Task: estimate the LDA result for Sn5S2Se3 [Immm] (remark: doubtful: it includes the strain energy of another functional's geometry).
Answer: formation energy -0.47 eV per atom

Q: What does evGW0@r2SCAN give for Y2Ge2O7 [C2/m] (+1% biaxial strain in the (001) plane)?
A: The computed band gap is 6.72 eV.

Q: What does r2SCAN give for cubic Ni<sub>4</sub>N?
A: The volume is 10.1 Å^3/atom.

Q: What does r2SCAN give for CdZn3S4 [R3m]?
A: The a is 3.880 Å, the unit-cell parameter c is 38.55 Å, the density is 4.329 g cm⁻³, the average nearest-neighbour interatomic distance is 2.354 Å, the minimum first-shell coordination distance d<sub>min</sub> of S is 2.322 Å and the maximum first-shell bond length around sulfur is 2.528 Å.

Q: What does LDA give for ZrTi<sub>2</sub>N [Cmmm]?
A: The formation energy is -1.23 eV per atom.

Q: What does PBEsol give for Ba<sub>2</sub>PI [R3m]?
A: The formation energy is -1.52 eV per atom.

Q: What does HISS+SOC give for HfMoV<sub>4</sub> [F-43m]?
A: The volume is 14.7 Å^3/atom.

Task: estimate the MVS result for PbAl<sub>2</sub>O<sub>4</sub> [P6<sub>3</sub>22].
Answer: computed band gap 3.74 eV